Ruddlesden-Popper K$_3$Mn$_2$F$_7$ by r2SCAN+U → bulk modulus 55 GPa
ZnAl4As4Se (space group R3m) by r2SCAN → bulk modulus 73 GPa